Calculated properties

p-OSG (SiCOH) with 2 CH3 per 3 Si (cell composition Si$_{27}$C$_{18}$O$_{45}$H$_{54}$), one triplet O2 molecule, single-cell bottleneck, center-to-nearest-atom distance 2.66 Å in the pristine glass, closest approach 2.69 Å between O and H / transition-state theory on r²SCAN+rVV10 (remark: not checked against measurements; the glass is a bond-switching model; the search can miss sites where the gas takes an electron or reacts; may be far too high, as there is hardly a barrier; the top is approximate, as no saddle converged; uncertain by an order of magnitude or more; a real film may be far more permeable) / log₁₀[P/(mol m⁻¹ s⁻¹ Pa⁻¹)] (that cell, dilute gas, 25 °C) -11.5 / log₁₀[P/(mol m⁻¹ s⁻¹ Pa⁻¹)] (that cell, dilute gas, 200 °C) -11.9 / log₁₀[P/(mol m⁻¹ s⁻¹ Pa⁻¹)] (that cell, dilute gas, 400 °C) -12.0
hydrogenated amorphous silicon nitride (a-SiN:H, 20 at.% H, Si$_{44}$N$_{62}$H$_{26}$ supercell), one Ne atom / transition-state theory on r²SCAN on r²SCAN+rVV10 geometries (remark: not checked against measurements; the glass is a bond-switching model; uncertain by an order of magnitude or more; a real film may be far more permeable; in some cells the barrier is only a lower bound for its path, or the top is approximate, as no saddle converged) / log10 P (P in mol m⁻¹ s⁻¹ Pa⁻¹, dilute gas, 25 °C, median of 5 cells) -35.9 / log10 P (P in mol m⁻¹ s⁻¹ Pa⁻¹, dilute gas, 200 °C, median of 5 cells) -27.8 / log10 P (P in mol m⁻¹ s⁻¹ Pa⁻¹, dilute gas, 400 °C, median of 5 cells) -23.7
amorphous carbon-doped silicon oxide (SiCOH) with a methyl/Si molar ratio of unity (represented by Si$_{22}$C$_{22}$O$_{33}$H$_{66}$), one H2O molecule, single-cell bottleneck, center-to-nearest-atom distance 1.71 Å in the pristine glass, closest approach 1.87 Å between H and O / transition-state theory on r²SCAN+rVV10 (remark: not checked against measurements; the glass is a bond-switching model; a lower path may be missing; uncertain by an order of magnitude or more; a real film may be far more permeable) / log₁₀[P/(mol m⁻¹ s⁻¹ Pa⁻¹)] (that cell, dilute gas, 200 °C) -14.4 / log₁₀[P/(mol m⁻¹ s⁻¹ Pa⁻¹)] (that cell, dilute gas, 400 °C) -14.5
amorphous Si-O-C network in which 9% of the atoms are C and none are H (model stoichiometry Si$_{42}$C$_{10}$O$_{64}$), one Kr atom, closest guest–host pair Kr···O at 2.66 Å, in one cell's bottleneck, bounded by a ring of 9 Si plus 9 O and centred 2.46 Å from the nearest atom of the glass without the guest / transition-state theory on r²SCAN+rVV10 (remark: not checked against measurements; the glass is a bond-switching model; may hold only below about 10^4 Pa; uncertain by an order of magnitude or more; a real film may be far more permeable) / log₁₀[P/(mol m⁻¹ s⁻¹ Pa⁻¹)] (that cell, dilute gas, 25 °C) -29.2